Calculated properties

With GGA-PBEsol, we obtain for a sheet of ZrTiSe4 (-1% biaxial strain in its plane) a work function of 5.36 eV.
With revTPSS, we obtain for hexagonal AlCu<sub>2</sub>Fe<sub>2</sub>In in P-6m2 (pressurized to 10 GPa) a net magnetic moment of 0.74 μB per atom.
Calculations on rhombohedral AlGaO<sub>3</sub> in R-3 (R-3-type order, 25% pairs of dissimilar atoms) with PET-OMAD-S (machine-learned potential) yield a volume of 9.1 Å³ per atom.
With MACE-MPA-0 (machine-learned potential), we obtain for trigonal SeTe<sub>5</sub>Zn<sub>6</sub> in P31m a bulk modulus of 47 GPa.
Calculations on matlockite-type SrFBr in P4/nmm with GGA-PBEsol (remark: without LO-TO splitting) yield a highest zone-center phonon frequency of 288 cm⁻¹.
With PET-OMat-S (machine-learned potential), we obtain for rhombohedral AgCo<sub>7</sub>O<sub>8</sub> in R-3m (remark: doubtful: it relaxed to a cell whose proportions differ from the given one's by over 8%) a bulk modulus of 159 GPa.
With rVV10+U, we obtain for rhombohedral BiCr<sub>2</sub>InO<sub>6</sub> in R3 a net magnetic moment of 0.60 μB per atom.
With GGA-PBEsol, we obtain for rhombohedral AuGe<sub>2</sub>PdZn<sub>2</sub> in R3m a density of states within about 0.2 eV of the Fermi level of 0.337 states/eV per atom.